1. ζ-Nb2O5: HSE06+D3(BJ) calculated minimum direct band gap 4.199 eV; vs experiment: Nb2O5 (orthorhombic, Pbam): band gap = 3.5 eV